Computed values

When an atomically thin sheet of MoTe₂ (two layers, parallel, Te over Te) is calculated with rev-vdW-DF2, the ionisation energy is 5.05 eV.
When a sheet of WS2 (two layers, turned 180°, S over a hollow) is calculated with PBE+D3(BJ), the ionisation energy is 5.26 eV.
We ran r²SCAN+D3(BJ) on an atomically thin sheet of InGaTe₂ (two layers, turned 180°, Te over In) (remark: doubtful) and found that its ionisation energy is 5.33 eV.
When an atomically thin sheet of Bi₂Te₃ is calculated with PBE+D3(BJ), the ionisation energy is 5.35 eV.
We ran LDA on an atomically thin sheet of SbGaSe₂S (two layers, turned 180°, Se over S) (remark: doubtful) and found that its ionisation energy is 5.35 eV.